crystal & symmetry & method & remark & result \\
\hline
CuFe$_3$Ni$_3$ & R3m & mBEEF & doubtful: it includes the strain energy of another functional's geometry & energy of formation 0.04 eV/atom \\
CaCuSb & P63/mmc & vdW-DF-cx & - & energy of formation -0.67 eV/atom \\
MoRuSi & P-6m2 & MACE-MPA-0 (machine-learned potential) & without LO-TO splitting & top optical phonon 331 cm-1 \\
Sm₂YMn₄Sn₄ & Immm & PET-OMat-S (machine-learned potential) & - & energy of formation -0.33 eV/atom \\